Computed values

LaNb3O6 (space group Cm), gap: HSE06, wavelength: 589, thickness: 500 by r2SCAN with independent particles and HSE06's gap, at long wavelengths → n(0) (IPA) 2.78, long-wavelength birefringence in the independent-particle approximation 0.725
SrCaTiO4 (space group Cmcm) by DFT-r2SCAN → magnetization M 0.00 μB per atom
Rb3Sb7 (space group R3m) by HSEsol → calculated band gap 1.59 eV
Cs2KOsO6 (space group C2/m) by DFT-r2SCAN → magnetization M 0.00 μB per atom
CuHg2InSe4 (space group Cm) by r2SCAN+rVV10 → calculated band gap 0.00 eV
EuTe (space group F-43m) by r2SCAN+rVV10 → heat of formation -1.55 eV atom⁻¹; vs experiment: EuTe (rock-salt, Fm-3m): formation enthalpy -389.9 kJ/mol (298 K)
Pb2MgCdO6 (space group R3) by DFT-r2SCAN → heat of formation -1.44 eV atom⁻¹
Ac2SbI3 (space group Pc) by r2SCAN+D4 (remark: the crystal is unstable) → iodine loss energy referenced to the elemental solid -0.27 eV per I atom